Simulation summary

B3LYP-D4/C-PCM gives the aqueous cleavage of the Ge-Ge bond of GeH2-Ge on an edge of a ten-atom cage cut from germanium and capped with H, as on a (100) face (a cluster model of germanium) by OH⁻ (3 further explicit waters, etchant at 1 mol/L, direct path with no adduct) (remark: this method missed its lab check; ωB97M-V's barriers for Ge and SiGe are far above those from measured etch rates) a Gibbs free energy rise ΔG (25 °C, between the two barrier-defining points of ωB97M-V) of 123.6 kJ mol⁻¹.

a mean-field microkinetic model on rev-vdW-DF2 (worse than guessing on published processes) predicts that thermal ALD of Cu on Cu(111) using Cu(acac)2 and CH₃CH(CH₃)OH (doses: 10 Pa for 2 s then 100 Pa for 10 s, with 5 s purges, acac: acetylacetonate) (remark: this model missed its lab check; the precursor already loosens a ligand as it lands; the model has no sink for the precursor's carbon, so any that stays limits growth; no growth of Cu, with solid C favoured; that may be false, as this functional puts deposition too far uphill) has a net growth per cycle (GPC) of Cu at 200 °C of 0.00 atoms/nm², a net growth per cycle (GPC) of Cu at 300 °C of 0.00 atoms/nm² and a net growth per cycle (GPC) of Cu at 400 °C of 0.00 atoms/nm².

r2SCAN+rVV10 predicts that the band of the antisymmetric C-H stretch of CH3 bonded to two Zn (the higher in wavenumber of 2 such; one mode per cell) at the reacting site after the step AlMe2* → AlMe* + Me* (earlier: AlMe3 monomer dissociates at its bond to Me) on bare amorphous InGaZnO4 (1.2 nm² cell) (remark: one small patch, and a learned potential made the glass; the product may have lower forms) has a mean length of the bonds involved in the stretch of 1.094 Å and a longitudinal Cartesian force constant between the bonded atoms of 30.3 eV/Å².

hybrid DFT (HSE06) predicts that the Si-Si + F complex at a regular bond near the Si₄O₅N₂/Si(001) interface (z = 0.1 Å into amorphous Si₄O₅N₂, with z = 0 at interface 2) (remark: one site in one model; the defect moves or rebonds away from this site; its depth differs with its charge) has a net spin moment, q = -1 of 0.00 μ_B, a shortest interatomic distance from the F atom to a bonded neighbour, Si, charge state -1 of 1.649 Å and an intrinsic atomic orbital charge, F atom, q = -1 of -0.59 e.

PBE0-D3(BJ)/SMD//B3LYP-D4 predicts that Si–Br bond cleavage in SiH₃-Br by HF in aqueous solution (extra explicit waters: 3, etchant: 1 M, mechanism: associative) (remark: this method missed its lab check; no saddle was found, so a constrained structure stands in for it) has a G(TS2) − G(separated reactants) for the Si–Br bond-breaking step at 25 °C of -2.0 kJ mol⁻¹.

LAK ΔSCF on r2SCAN geometries predicts that the O atom (of those within 4 Å) whose 1s level changes most at an O vacancy (charge +2) in indium zinc oxide (amorphous, 1 In per 5 Zn) (remark: not checked against measurements; a learned potential made the glass; some sites aren't minima in HSE06; some sites include a lasting rearrangement of the glass) has a 1-sigma scatter of the oxygen 1s core-electron binding energy shift (ΔCEBE) across 25 sites of 0.41 eV.

HISS + one-dimensional multiphonon theory with HSE06 coupling gives the Te_Si–Sb_Si complex in diamond cubic silicon (M_tot = 0 μ_B at q = +3, M_tot = 1 μ_B at q = +2) (remark: the pair isn't bound at some charges; depends on where the coupling is taken; such values missed their lab check badly, and real capture can be far faster) a hole-capture cross section of the +2 charge state at 300 K, direct multiphonon process of 8.7e-20 cm².

RPBE predicts that bulk diffusion of Ti in Ru (remark: the same calculation in r2SCAN missed its lab check) has an activation energy for migration of the Ti–vacancy pair on Ru sites of 2.13 eV.

B3LYP-D4/C-PCM predicts that the second intermediate (Int2) in aqueous HF₂⁻ cleavage of the Si-Si bond in the Si(SiH₃)F₂-SiH₃ silicon cluster model (6 further explicit waters, etchant at 1 mol/L, associative path; at this point: adduct) has a Si–Si(leaving group) distance of 2.426 Å.

RPBE//rev-vdW-DF2 gives the reaction CH3C(C)O* → CH3CC* + O* on Si-terminated MnP-type RhSi(011) (axes b < a < c) precovered with 15.2 Si per nm² (1.58 nm² cell) (remark: the barrier may be too high, as the path starts above the reactants' lowest state; the surface itself rearranges) an activation barrier for the back reaction starting from separately adsorbed products of 1.99 eV.

hybrid DFT (HSE06) predicts that the V_B–Si_B complex in c-boron arsenide (most stable configuration of each charge state) (remark: not checked against measurements) has a Fermi level above EV at which the stable charge state changes between -1 and -2, for a hydrostatic volume change of -1.5% of 1.235 eV, a Fermi level above EV at which the stable charge state changes between -1 and -2, for a hydrostatic volume change of +1.5% of 1.227 eV, a charge transition level ε(-1/-2) relative to the VBM at -2% biaxial strain in the (001) plane, most favorable defect orientation of 1.220 eV, a charge transition level ε(-1/-2) relative to the VBM at +2% biaxial strain in the (001) plane, most favorable defect orientation of 1.110 eV, a (-1/-2) charge transition level above the VBM at -1% strain under uniaxial stress along [110], most favorable defect orientation of 1.234 eV and a (-1/-2) charge transition level above the VBM at +1% strain under uniaxial stress along [110], most favorable defect orientation of 1.211 eV.

PBEsol on HSE06 geometries predicts that the Ga_Mg–B_Mg complex in rock salt magnesium oxide (charge +1, spin 1/2, about Cs symmetry, nucleus: Mg with 6 O at 2.04 to 2.12 Å and 1 B at 2.53 Å, 2.53 Å from the atom with the most spin) (remark: this charge is never the stable one; the isotropic part lacks core polarization) has an isotropic hyperfine constant a(²⁵Mg) of -6.70 MHz and an anisotropic ²⁵Mg hyperfine coupling constant b (A∥ = a + 2b) of -0.13 MHz.

r2SCAN+rVV10 on rev-vdW-DF2 geometries gives an ordered monolayer of the phosphonic acid C11H23O3P (R-PO(OH)2 → RPO3H* + H*, R = undec-10-enyl, H* on a surface anion) on unfunctionalized GaN(101̄0) (coverage 4.06 molecules nm⁻², 2 per surface cell) (remark: not checked against measurements; protons moved, so the layer isn't quite the equation's product) a ΔE_rxn per molecule (vs uncoated surface + gas, negative if favourable) of -5.42 eV.

RPBE gives diffusion of the N self-interstitial along the Σ5 (310)[001] symmetric tilt grain boundary in rock-salt TiN (remark: not checked against measurements) a point-defect segregation energy from bulk TiN (negative if exothermic) of -3.67 eV.

ωB97X-D3(BJ) gives the gas-phase silylation ZrF4 + SiHCl3 → Zr(SiCl3)F3 + HF (remark: an atom bridges the metal and another atom in the product) an interatomic distance R(Zr-Si) of the newly created bond in the first product of 2.68 Å, a Mayer bond order (MBO) of the newly formed Zr–Si bond in the first product of 0.73 and a Hirshfeld charge of Zr in the first product of 0.80 e.

DFT (r2SCAN) predicts that He diffusing interstitially in Ti₂N (dititanium nitride) (P4₂/mnm, no. 136) (at the top of the highest barrier on the 3D diffusion pathway, 4 Ti and 3 N neighboring He) has a minimum He-Ti distance of 1.78 Å, a minimum He-N distance of 2.09 Å, a He offset from the nearest ideal Ti position of 1.66 Å and a He jump distance of 2.23 Å.